Simulation summary

ScPdPtSn (F-43m) / DFT-PBEsol / bulk modulus: 153 GPa
IrNiCu2 (Pmm2) / DFT-PBEsol / bulk modulus: 224 GPa